According to HSE06-D3(BJ)//r2SCAN+rVV10, the reaction SiH2Cl2(g) → SiHCl2* + H* (dissociative adsorption) at two top atoms that surface each other across a trough (bare Si and bare Si) on otherwise H-covered Si(110) (1.25 nm² cell) (remark: not checked against measurements) has an energy of adsorption before reaction, with negative values for bound states of -0.46 eV and a reaction energy from separated reactants to product of -2.54 eV.
According to HSE06-D3(BJ)//r2SCAN+rVV10 with a CCSD(T) cluster correction, the etch step (*O)3Si(CF3) + HF(g) → (*O)3SiF + CHF3(g) (HF replacing CF3) on hydroxylated (101) face of α-cristobalite (SiO2) bearing 4.9 Q³ silanols per nm² (simulation box with 1.63 nm² in-plane area) (remark: not checked against measurements) has an energy change on adsorption of the intact reactant (negative if bound) of -0.66 eV, an energy of the separated products relative to the separated reactants of -1.90 eV, a final-state energy relative to the separated reactants (products still adsorbed) of -2.14 eV and a desorption energy E_des of the volatile product of 0.24 eV.